Calculated properties

Formula	Symmetry	System	Method	Remark	Ionisation energy [eV]
BeCd2SeTe2	Imm2	(010) surface, 8.5 Å film	PBEsol	-	5.0
ordered WSe<sub>0.5</sub>Te<sub>1.5</sub>	No. 8	ultrathin sheet, 3 layers	r²SCAN+rVV10	doubtful	4.3
K<sub>2</sub>Ag<sub>2</sub>GeS<sub>4</sub> (001) surface	No. 70	5.2 Å film	HSE12s	-	5.8
Y3Sc2InN6	Cmmm	(010) surface, 21.3 Å film	r²SCAN	-	3.5
ordered Ga<sub>0.2</sub>Al<sub>0.8</sub>P<sub>0.8</sub>As<sub>0.2</sub> (010) surface	No. 8	7.8 Å film	LAK	-	6.0
Ca<sub>2</sub>PbSnO<sub>6</sub>	-	(010) slab, about 12 Å thick (on the ordered crystal's own axes), with S for the outermost O	vdW-DF2	-	6.7
NaRaIrH6	F-43m	(110) surface, 8.4 Å film	HLE17	doubtful: the cells may differ in a second way, such as a distortion that only some of them made, so their differences needn't come from the stated change	5.8
PbCd<sub>3</sub>Se<sub>2</sub>Te<sub>2</sub> (010) surface	No. 38	10.1 Å film	HSE06	-	5.6
Sr<sub>2</sub>V<sub>2</sub>O<sub>7</sub> (110) surface	No. 12	17.6 Å film	PBEsol	-	6.3
LiAlSe₂ (lithium aluminum selenide)	Pna2₁	(0 1 0) face, 12.4 Å film	HSE06	-	6.9
VTaO<sub>4</sub> (010) surface	No. 14	4.7 Å film	PBEsol	-	5.1
GaAlNP (110) surface	No. 26	15.2 Å film	HSE06	-	5.7
Cd<sub>2</sub>GeSe<sub>4</sub> (101) surface	No. 121	21.0 Å film	SCAN+rVV10	-	6.1
Cs<sub>2</sub>SeF<sub>4</sub>Cl<sub>2</sub> (101) surface	No. 87	5.8 Å film	HISS+SOC	-	7.2
RbNa4I5	C2/m	(010) surface, 6.9 Å film	r²SCAN	-	5.5
Cd4HgSeTe4	Cm	(010) surface, 6.8 Å film	PBEsol	-	5.2